First-principles data

| formula | case | functional | remark | result |
|---|---|---|---|---|
| amorphous InZnO_x (In/Zn = 1/1) | O atom (neighbours Zn at 2.04 Å (which has 4 O), Zn at 2.05 Å (4 O), Zn at 2.07 Å (4 O), In at 2.07 Å (4 O); 2.31 Å from the defect) at an O vacancy (charge +2; the missing O was bonded to 2 In and 2 Zn; nearest metals In at 2.1 Å, In at 2.2 Å, Zn at 2.4 Å, Zn at 2.7 Å and Zn at 3.3 Å) | HSE06 ΔSCF on r2SCAN geometries | not checked against measurements; a learned potential made the glass; without the cell's charged background, about 0.2 eV higher per unit of positive charge | ΔE$_{B}$(O 1s) with respect to the pristine-film O average 0.49 eV |
| amorphous InZnO_x (In/Zn = 2/1) | O atom (of a hydroxyl; neighbours Zn at 2.03 Å (which has 5 O), Zn at 2.05 Å (4 O), Zn at 2.18 Å (6 O); H at 0.971 Å; 0.97 Å from the defect) at interstitial H (charge -1; as a hydroxyl; nearest metals Zn at 2.4 Å, Zn at 2.5 Å, Zn at 2.5 Å, Zn at 2.6 Å and In at 3.0 Å) | HSE06 ΔSCF on r2SCAN geometries | a learned potential made the glass; it may ionize in a larger cell; metals trap two of the electrons, and in HSE06 such forms are almost never as stable as charge +1; without the cell's charged background, about 0.2 eV higher per unit of positive charge | ΔE$_{B}$(O 1s) with respect to the pristine-film O average 0.71 eV |
| amorphous InZnO_x (In/Zn = 5/1) | O atom (of a hydroxyl; neighbours In at 2.24 Å (which has 6 O), In at 2.30 Å (6 O), In at 2.32 Å (5 O); H at 0.973 Å; 0.97 Å from the defect) at interstitial H (charge -1; as a hydroxyl; nearest metals In at 2.6 Å, In at 3.0 Å, In at 3.0 Å, In at 3.3 Å and In at 3.3 Å) | LAK ΔSCF on r2SCAN geometries | a learned potential made the glass; the structure isn't a minimum in HSE06; it may ionize in a larger cell; metals trap two of the electrons, and in HSE06 such forms are almost never as stable as charge +1; includes a lasting rearrangement of the glass; without the cell's charged background, about 0.2 eV higher per unit of positive charge | ΔE$_{B}$(O 1s) with respect to the pristine-film O average 2.03 eV |
| all-amorphous HfO$_{2}$-on-In$_{3}$GaZn$_{2}$O$_{8}$ stack | O atom (bonded to 1 O at 1.45 Å and 2 Hf at 2.05 to 2.23 Å; bonded to the added O; 0.9 Å into the amorphous HfO2 from the interface) at interstitial O (charge 0; 1.0 Å into the amorphous HfO2 from the interface) in a stack | PBEsol ΔSCF on HSE06 geometries | atoms' shifts narrowly missed their lab check; one small model of the interface | E$_{B}$(O 1s, with defect) − E$_{B}$(O 1s, same atom without defect) 2.37 eV; initial-state part of the defect-induced O 1s BE shift (same atom, with vs. without the defect) 1.95 eV; O 1s ΔBE, final-state part (with defect minus without, same atom) 0.42 eV |
| amorphous InZnO_x (In/Zn = 1/3) | O atom (neighbours Zn at 1.95 Å (which has 4 O), Zn at 2.12 Å (4 O), In at 2.19 Å (5 O), In at 2.35 Å (6 O); 2.2 Å from the defect) at an O vacancy (charge +2; the missing O was bonded to 1 In and 4 Zn; nearest metals Zn at 2.0 Å, Zn at 2.1 Å, Zn at 2.3 Å, In at 2.4 Å and Zn at 3.0 Å) | r2SCAN ΔSCF | not checked against measurements; a learned potential made the glass; includes a lasting rearrangement of the glass; without the cell's charged background, about 0.2 eV higher per unit of positive charge | ΔE$_{B}$(O 1s) with respect to the pristine-film O average 0.07 eV |
| InGaZnO$_{4}$ with an amorphous structure | O atom (neighbours Ga at 1.86 Å (which has 3 O), Ga at 1.88 Å (5 O), Zn at 1.92 Å (5 O); 2.76 Å from the defect) at an O vacancy holding one H (charge -1; as H on metal; the missing O was bonded to 1 In, 2 Ga and 1 Zn; nearest metals Ga at 1.5 Å, Zn at 1.7 Å, In at 2.4 Å, Ga at 2.5 Å and Ga at 2.9 Å) | r2SCAN ΔSCF | not checked against measurements; a learned potential made the glass; it may ionize in a larger cell; metals trap two of the electrons, and in HSE06 such forms are almost never as stable as charge +1; without the cell's charged background, about 0.2 eV higher per unit of positive charge | ΔE$_{B}$(O 1s) with respect to the pristine-film O average -0.20 eV |
| SiO$_{2}$ on (001) silicon | O atom (bonded to 2 Si at 1.64 to 1.65 Å with an angle of 153°; 3.9 Å from the defect's centre; 0.3 Å into the Si from the interface) at a Si dangling bond (backed by three Si, a model of the Pb1 centre) with added S (charge 0; spin moment 1 μB; 0.3 Å into the Si from the interface) in a stack | PBEsol ΔSCF on HSE06 geometries | atoms' shifts narrowly missed their lab check; one small model of the interface; the mean of any spin-split line | E$_{B}$(O 1s, with defect) − E$_{B}$(O 1s, same atom without defect) -0.07 eV |
| a-HfO$_{2}$ on monolayer MoS$_{2}$ | O atom (bonded to 3 Hf at 1.98 to 2.20 Å; 2.4 Å from the defect's centre; 2.6 Å into the amorphous HfO2 from the interface) at an O dangling bond (backed by three Hf) (charge -1; 1.5 Å into the amorphous HfO2 from the interface) in a stack | HSE06 ΔSCF on HSE06+D3(BJ) geometries | atoms' shifts narrowly missed their lab check; one small model of the interface | O 1s core-electron binding energy shift (ΔCEBE), zeroed at the interior average of the amorphous HfO$_{2}$ film without the defect -0.67 eV |
| clean Pt(111) surface | O atom (bonded to H and C, and to Pt of the surface) of intact adsorbed iPrOH, θ = 0.94 nm⁻² | r2SCAN ΔSCF on r2SCAN+rVV10 geometries | not checked against measurements | core-level O 1s binding-energy shift (relative to O bonded to H and C in gaseous iPrOH, after adding the adsorbate-free surface's work function) -0.60 eV; initial-state part of the O 1s shift (relative to O bonded to H and C in gaseous iPrOH, after adding the adsorbate-free surface's work function) 2.74 eV; final-state (screening) part of the O 1s shift (relative to O bonded to H and C in gaseous iPrOH, after adding the adsorbate-free surface's work function) -3.34 eV |
| amorphous InGaO_x (In/Ga = 1/5) | O atom (neighbours Ga at 1.84 Å (which has 5 O), Ga at 1.96 Å (5 O), Ga at 1.98 Å (5 O), Ga at 2.21 Å (5 O)), pristine, quenched model 8 | LAK ΔSCF on r2SCAN geometries | not checked against measurements; a learned potential made the glass | ΔE$_{B}$(O 1s) with respect to the pristine-film O average -0.07 eV |
| amorphous In-Ga oxide (In:Ga = 2:1) | O atom (neighbours Ga at 1.80 Å (which has 4 O), Ga at 1.85 Å (4 O), In at 2.24 Å (6 O); 1.92 Å from the defect) at an O vacancy (charge +2; the missing O was bonded to 3 Ga; nearest metals Ga at 2.2 Å, Ga at 2.5 Å, Ga at 2.6 Å, Ga at 2.8 Å and Ga at 3.1 Å) | HSE06 ΔSCF on r2SCAN geometries | not checked against measurements; a learned potential made the glass; the structure isn't a minimum in HSE06; without the cell's charged background, about 0.2 eV higher per unit of positive charge | ΔE$_{B}$(O 1s) with respect to the pristine-film O average 0.59 eV |
| HfO2 on Ge(001) | O atom (bonded to 1 P at 1.69 Å, 1 Ge at 1.93 Å and 1 Hf at 2.30 Å; bonded to the added P; 0.1 Å into the amorphous HfO2 from the interface) at a Ge dangling bond (backed by two Ge and one O) with P in place of the Ge (charge 0; 0.3 Å into the Ge from the interface) in a stack | r2SCAN ΔSCF on HSE06 geometries | atoms' shifts narrowly missed their lab check; one small model of the interface; includes a wider rearrangement of the stack | E$_{B}$(O 1s, with defect) − E$_{B}$(O 1s, same atom without defect) 0.61 eV |